Calculated properties

## reduced-density amorphous InGaZnO$_4$ (ρ = 5.24 g cm⁻³), O atom (bonded to 2 In and 2 Zn; 3.92 Å from the defect) at an O vacancy (charge +2; the missing O was bonded to 1 In, 2 Ga and 1 Zn; nearest metals Ga at 1.9 Å, Ga at 2.0 Å, Zn at 2.1 Å, In at 2.5 Å and Zn at 3.7 Å)
HSE06 on r2SCAN geometries results
remark: such values missed their lab check; a learned potential made the glass; includes a lasting rearrangement of the glass
¹⁷O quadrupole coupling constant (C_Q): -2.33 MHz